Calculated properties

low-density a-InGaZnO4 (ρ = 4.75 g/cm³), Ga atom (with a share of the trapped electrons; neighbours O at 1.87, 1.89 and 1.94 Å; nearest metal Ga at 2.42 Å; 3.14 Å from the defect) at interstitial H (charge -1; as a hydroxyl; nearest metals Ga at 2.4 Å, Zn at 2.6 Å, In at 2.6 Å, Ga at 3.0 Å and Ga at 3.1 Å)
functional: r2SCAN
remark: a learned potential made the glass; metals trap two of the electrons, and in HSE06 such forms are almost never as stable as charge +1; includes a lasting rearrangement of the glass
gain of s electrons in the atom's sphere (relative to the same atom without the defect): 0.09

non-crystalline In–Ga–Zn oxide with [In]:[Ga]:[Zn] = 5:1:3, In atom (with a share of the trapped electrons; neighbours O at 2.17, 2.21 and 2.30 Å; nearest metal In at 2.94 Å; 1.35 Å from the defect) at an O vacancy (charge 0; the missing O was bonded to 2 In and 1 Zn; nearest metals In at 1.4 Å, In at 2.1 Å, Zn at 2.2 Å, In at 3.2 Å and Zn at 3.3 Å)
functional: r2SCAN
remark: a learned potential made the glass
gain of s electrons in the atom's sphere (relative to the same atom without the defect): 0.22